{"compound": "MgCu2In2S5", "space_group": "Cm, No. 8", "system": "+4.5% (010) biaxial strain, out-of-plane dimension fixed", "method": "HSE03", "calculated E_gap [eV]": 0.82}
{"compound": "Sr2Zn3", "space_group": "P-3m1, No. 164", "method": "PET-OMat-S (machine-learned potential)", "compression modulus [GPa]": 25}
{"compound": "Ag2GaO4", "space_group": "I41/a, No. 88", "method": "r²SCAN", "cell volume per atom [A^3/atom]": 11.5}
{"compound": "Al8C2S7O", "space_group": "Cm, No. 8", "method": "LDA", "cell volume per atom [A^3/atom]": 17.9}